Simulation summary

Crystal  Space group  Method  Maximum on-site magnetic moment [Bohr magnetons]  Volume magnetization μ0M [T]  Lowest energy among non-FM spin configurations, referenced to FM [meV per magnetic atom]
Ba3Ni2O5  P4/nmm  r²SCAN+U  1.62  0.00  -16